Simulation summary

Crystal	Symmetry	System	Method	Remark	Result
BaSr4N2S2	C2/m	-	SevenNet-0+D3(BJ) (machine-learned potential)	-	formation energy -1.29 eV per atom
Ba$_{3}$HfZr$_{2}$O$_{9}$	P$\bar{3}$m1	+2.25% [0001]/[11$\bar{2}$0] shear strain	DFT-PBEsol	without LO-TO splitting	highest zone-center phonon frequency 789 cm⁻¹
CaRu$_{2}$SiGe	I4mm	-	vdW-DF-cx	-	density of states within about 0.2 eV of the Fermi level 0.418 states/eV per atom
ScGaAl$_{2}$N$_{4}$	P3m1	-1% axial strain in the [0001] direction	DFT-PBEsol	-	computed smallest direct gap 3.115 eV
HfHgS$_{2}$	P3m1	-	DFT-r2SCAN	without LO-TO splitting	highest zone-center phonon frequency 330 cm⁻¹
PbGe$_{2}$	I4$_{1}$/amd	-	DFT-r2SCAN	-	formation energy 0.20 eV per atom
VNi$_{2}$Ag	P4/mmm	-	DFT-HSE06	-	bulk modulus 164 GPa
TaNb$_{2}$Pd$_{6}$Al$_{3}$	Cmmm	-	WC	doubtful: it includes the strain energy of another functional's geometry	formation energy -0.62 eV per atom